DFT results

When Ti substituting for Ru at the Σ9 (221)[1-10] symmetric tilt grain boundary in CsCl-type RuAl (1.25 solute atoms per nm²) is calculated with DFT (r2SCAN) (remark: not checked against measurements), the segregation energy from the same sort of site in bulk RuAl (negative if bound) at the most stable site is -0.94 eV.

When an H atom (neighbours Zn at 1.67 Å (which has 3 O), Zn at 1.70 Å (4 O); nearest O at 2.59 and 2.60 Å) at an O vacancy holding one H (charge -1; as H on metal; the missing O was bonded to 4 Zn; nearest metals Zn at 1.7 Å, Zn at 1.8 Å, Zn at 1.9 Å, Zn at 2.1 Å and Zn at 3.2 Å) in amorphous indium-zinc oxide (1:5 In:Zn) is calculated with HSE06 on r2SCAN geometries (remark: such values missed their lab check, which had only other elements; a learned potential made the glass; it may ionize in a larger cell; metals trap two of the electrons, and in HSE06 such forms are almost never as stable as charge +1), the electric quadrupole coupling constant C_Q of the ²H nucleus is 0.085 MHz and the asymmetry parameter of the nuclear quadrupole interaction is 0.05.

We ran DD-PBE0 on HSE06 geometries on an O–O defect pair (O_i–O_i) in ferroelectric orthorhombic HfO2 (charge -1, spin 1/2, about C1 symmetry, nucleus: O with 3 Hf at 2.03 to 2.29 Å, 4.03 Å from the atom with the most spin) (remark: this charge is never the stable one; the electron may be partly the host's own) and found that its ¹⁷O A_iso is -4.07 MHz, its ¹⁷O anisotropic hfi parameter (A∥ − a)/2 is -4.77 MHz, its e²qQ/h for ¹⁷O is 1.95 MHz and its integrated spin magnetization in the atom's Voronoi volume is 0.026 electrons.

We ran r2SCAN+rVV10 on a bilayer of WSiGeN4 (N-Ge-N-W-N-Si-N from the bottom) on WSiGeN4 (N-Si-N-W-N-Ge-N from the bottom) midway between AbBcBbA BcCaCcB and AbBcBbA CaAbAaC stacking (site order: bottom to top, uppercase = anion) (remark: not checked against measurements) and found that its stacking energy relative to AbBcBbA BcCaCcB is 15.49 meV per unit cell and its vertical separation between the closest atomic planes of neighboring layers is 2.943 Å.

We ran DD-r2SCAN on P on Si's site next to a vacancy of Hf in HfSiO4 [I41/amd] (in its lowest form at each charge) (remark: its two charges lie on unlike sites or axes; not checked against measurements) and found that its E(−1/−3) - E_VBM is 2.54 eV, its pressure coefficient of ε(-1/-3) − EV is 14 meV/GPa and its pressure dependence of the (-1/-3) level depth below EC, d(EC − ET)/dP is 10 meV/GPa.

When an interstitial C defect in the near-interface region of an Al2O3/4H-SiC(0001) stack (0.6 Å into the amorphous Al2O3 from interface 2, the C face, (000-1), of 4H-SiC against Al2O3, bonded to 1 C + 1 O at charge +2, bonded to 1 Al + 1 C + 1 O at charge -4) is calculated with hybrid DFT (HSE06) (remark: one site in one model; this method missed its lab check), the C-13 A_iso for the atom with the most unpaired spin in the +1 charge state is 328.8 MHz.

We ran B3LYP-D4/C-PCM on the second reaction intermediate of aqueous-phase cleavage of SiF3-OSiH3, a SiO2 cluster model, at the Si-O bond by the F⁻ anion (2 further explicit waters, etchant at 1 mol/L, associative path; at this point: adduct) and found that its Si–O distance to the leaving group is 1.739 Å.

When the reaction SiH2Cl2(g) → SiH2Cl* + Cl* (dissociative adsorption) at the two atoms of one dimer (bare Ge and bare Ge) on H-terminated Ge0.875Sn0.125(001)-(2×1) apart from the reaction site, pseudomorphically strained to Ge (−1.9%) (surface supercell of 2.56 nm²) is calculated with HSE06-D3(BJ)//r2SCAN+rVV10 (remark: r2SCAN+rVV10 missed its lab check on barriers; one random arrangement of the alloy), the activation energy from the adsorbed state is 0.51 eV, the apparent activation energy (TS relative to the separated reactants) is -0.10 eV, the backward reaction barrier is 1.66 eV and the maximum uphill energy along the reaction pathway, from any state to any later one is 0.51 eV.